First-principles data

Crystal & Space group & Theory & Result \\
\hline
Ba2AgSb & Fm-3m & r2SCAN+rVV10 & bulk modulus B$_{0}$ 33 GPa \\
RuCaSb$_{2}$Te$_{6}$ & P2/m & r2SCAN & crystal density 6.15 g cm⁻³; energy above the lowest-energy combination of other phases 84 meV atom⁻¹; E$_{coh}$ 3.19 eV/atom; density of states at the Fermi level 0.04 per eV per atom \\